{"compound": "GeSiN2O", "space_group": "Cc, No. 9", "system": "+0.5% biaxial strain parallel to (001)", "method": "GGA-PBEsol", "volume [Å³ per atom]": 13.0}
{"compound": "CsCl-type FeCo", "system": "-1% biaxial strain parallel to (001)", "method": "SevenNet-l3i5 (machine-learned potential)", "remark": "without LO-TO splitting", "highest zone-center phonon frequency [cm⁻¹]": 180}
{"compound": "Pb3S2Se", "space_group": "P-3m1, No. 164", "system": "+1.6% biaxial strain parallel to (0001), zero out-of-plane strain", "method": "LDA", "mean distance to the nearest neighbour [Å]": 2.977, "shortest distance from S to its first shell of neighbours [Å]": 2.963, "longest distance from S to its first shell of neighbours [Å]": 2.965}
{"compound": "Th3Si2", "space_group": "P4/mbm", "system": "+1% biaxial strain in the (100) plane", "method": "r²SCAN", "lattice constant c [Å]": 4.211, "density [g/cm³]": 9.585, "mean distance to the nearest neighbour [Å]": 2.880, "shortest distance from Th to its first shell of neighbours [Å]": 3.118, "longest distance from Th to its first shell of neighbours [Å]": 3.588, "strain normal to the (100) plane [%]": -0.669, "lab value": "unstrained Th3Si2 (P4/mbm): a = 7.84, c = 4.152 Å (x-ray diffraction), density 9.8 g/cm³ (X-ray)"}